r²SCAN gives In5Cu (P-3m1) a density ρ of 7.473 g/cm^3, an avg. NN distance r_NN of 2.980 Å, a unit cell dimension a of 3.400 Å, a lattice parameter c of 14.15 Å and an average distance from the In site to its 12 nearest neighbors of 3.277 Å.